DFT results

With r²SCAN, we obtain for Pt$_4$Mg$_4$Y$_3$ [Immm, no. 71] a shortest Mg–Pt distance of 2.65 Å and a shortest Y–Pt distance of 2.94 Å. With r²SCAN, we obtain for Pd$_3$MgLa$_2$Sb$_4$ [P-4m2, no. 115] a number of 5s electrons per antimony atom in filled states of 1.6, a centre of gravity of the occupied Sb 5s states with respect to the Fermi energy of -9.99 eV, a number of 5p electrons per antimony atom in filled states of 3.7 and a centre of gravity of the occupied Sb 5p states with respect to the Fermi energy of -3.59 eV.